Q: What does DFT (PBE) give for ScTaPd2Ge2 (space group R3m) (in the unit cell of ScTaPd2Sn2)?
A: The average nearest-neighbor distance is 2.662 Å and the mean first-shell distance ⟨R⟩ for the Ge site is 2.918 Å.

Q: What does DFT (PBE) give for rhombohedral Bi (space group R-3m) (+4.5% shear strain between [0001] and [11-20])?
A: The average nearest-neighbor distance is 3.083 Å, the shortest Bi–neighbor distance in the first coordination shell is 3.083 Å and the longest Bi–X distance (X = first-shell neighbor) is 3.142 Å.